First-principles data

(100)-oriented Ti₃B₄ surface (Immm), 7.6 Å thin film / DFT-r2SCAN / work function: 3.96 eV
(100)-oriented Mn₂Zr₂CGe₂ surface (I4/mmm), 7.6 Å thin film / DFT-HSE06 / work function: 3.98 eV
Ti3MoC4 (R-3m), (11-20) surface, 4.6 Å film / HSEsol / work function: 4.27 eV
(10-10)-oriented CaIrSn surface (P-62m), 6.2 Å thin film / DFT-PBEsol / work function: 3.16 eV
(110)-oriented Hf₃RuZn₂ surface (P4/mmm), 6.9 Å thin film / r2SCAN+SOC / work function: 4.34 eV
Al, (10-11) film, about 11 Å thick, with Co for the outermost Al / DFT-HSE06 / work function: 4.51 eV
(010)-oriented Y₆AuSe₅ surface (C2/m), 18.2 Å thin film / DFT-r2SCAN / work function: 2.72 eV
(001)-oriented Ta₆Cr₅Mn surface (Immm), 13.0 Å thin film / DFT-HSE06 / work function: 4.86 eV
ordered GeS₁.₅Te₀.₅, freestanding sheet / r2SCAN+rVV10 / work function: 5.37 eV
ZrMnGe, (001)-oriented slab, about 14 Å thick, orientation given in the ordered crystal's axes, with titanium in place of the outermost zirconium / DFT-r2SCAN / work function: 4.10 eV
Ta2AlC MAX phase (P63/mmc), (10-10) surface, 5.3 Å film / DFT-r2SCAN (remark: doubtful) / work function: 4.34 eV
(001)-oriented SrIn₂Bi surface (Pmmn), 15.2 Å thin film / MS0 / work function: 3.32 eV
(10-10)-oriented Pt₅Al surface (P-62m), 4.1 Å thin film / r2SCAN+SOC / work function: 5.30 eV
(10-10)-oriented NbTi₂C₃ surface (P-3m1), 13.3 Å thin film / DFT-HSE06 / work function: 4.06 eV
(10-10)-oriented LaScNi₂Ga₂ surface (P-3m1), 11.0 Å thin film / DFT-HSE06 / work function: 4.26 eV
PtPdTe3S (P3m1), sheet, 1 layer / r2SCAN+D3(BJ) (remark: doubtful) / work function: 4.31 eV
(11-20)-oriented TiTa₆Nb₂ surface (P-3m1), 4.6 Å thin film / DFT-PBEsol / work function: 4.62 eV
Pt₅Ni₄, (001)-oriented slab, approximately 8 Å thick, {210} in cubic notation, with copper replacing the outermost nickel / MVS (remark: doubtful) / work function: 4.61 eV
Ti₃Te₄, (110)-oriented slab, ca. 7 Å thick / DFT-r2SCAN / work function: 4.45 eV
(101)-oriented Hf₅SnSb₂ surface (I4/mcm), 12.5 Å thin film / MGGAC / work function: 4.02 eV
(100)-oriented TiRu₄Ge₃ surface (I4/mmm), 4.2 Å thin film / DFT-PBEsol / work function: 4.80 eV
(110)-oriented Ni₂AgAl₃ surface (P4/mmm), 8.1 Å thin film / DFT-PBEsol / work function: 4.70 eV
(10-11)-oriented Ba₃Sr₂In₄ surface (P-3m1), 4.6 Å thin film / DFT-HSE06 / work function: 2.67 eV
(110)-oriented HfRu₂Ge surface (Fm-3m), 4.4 Å thin film / r2SCAN+SOC / work function: 4.19 eV
TaMn (Pm-3m), (110) surface, 6.4 Å film / DFT-r2SCAN / work function: 4.71 eV
(010)-oriented Co₅NiGa₆ surface (Cmmm), 18.1 Å thin film / DFT-PBEsol / work function: 4.89 eV
(10-11)-oriented aluminum diboride surface (P6/mmm), 6.1 Å thin film / DFT-r2SCAN / work function: 4.55 eV
Sr₂Pd₂Ga, (100)-oriented slab, about 10 Å thick, orientation given in the ordered crystal's axes, with europium in place of the outermost strontium / DFT-PBEsol / work function: 2.96 eV
(11-20)-oriented La₂NiCuO₆ surface (R-3), 10.9 Å thin film / DFT-r2SCAN / work function: 5.74 eV
RuNi5 (Pmmn), (001) surface, 10.0 Å film / HISS / work function: 4.14 eV
(110)-oriented MnFeCoPd surface (P4mm), 7.7 Å thin film / DFT-r2SCAN / work function: 4.51 eV
rock-salt YS (Fm-3m), (001) surface, 13.6 Å film / DFT-HSE06 (remark: doubtful) / work function: 2.33 eV